orthorhombic Ti2ZrNbN4 (#25) / GGA-PBEsol (remark: without LO-TO splitting) / maximum zone-center phonon frequency (no LO-TO splitting) 691 cm⁻¹
rhombohedral Nb2Pb3O8 (#166) / HSE (remark: without LO-TO splitting) / maximum zone-center phonon frequency (no LO-TO splitting) 894 cm⁻¹
Sb2S2Se (R-3m) / rev-vdW-DF2 (remark: without LO-TO splitting) / maximum zone-center phonon frequency (no LO-TO splitting) 265 cm⁻¹
SnGe (P3m1), at 4.5 GPa / HSE (remark: without LO-TO splitting) / maximum zone-center phonon frequency (no LO-TO splitting) 264 cm⁻¹